DFT results

We ran HSE06 on r2SCAN geometries on an O atom (bonded to 1 In, 1 Ga and 1 Zn; 2.98 Å from the defect) at an O vacancy holding one H (charge -1; as H on metal; the missing O was bonded to 2 In and 1 Zn; nearest metals Zn at 1.4 Å, Ga at 1.5 Å, In at 2.4 Å, Zn at 2.9 Å and Zn at 3.5 Å) in InGaZnO4 quenched into the amorphous state at 3 K ps⁻¹ (remark: such values missed their lab check; a learned potential made the glass; metals trap two of the electrons, and in HSE06 such forms are almost never as stable as charge +1) and found that its ¹⁷O NMR quadrupolar coupling parameter C_Q is 4.29 MHz.